DFT results

crystal	case	theory	ligand ring N–Hg Wiberg bond order	lowest Hg–O(H2O) WBI	maximum Hg–OH₂ Wiberg bond index
dication [Hg(C₂H₃N₃)(H₂O)₅]²⁺ in water	octahedral, singlet, ligand bound by 1 ring N, protonated at ring N; ligand, in any protonation state: 1,2,4-triazole	ωB97M-V/SMD//B3LYP-D4 with no outer waters	0.30	0.06	0.17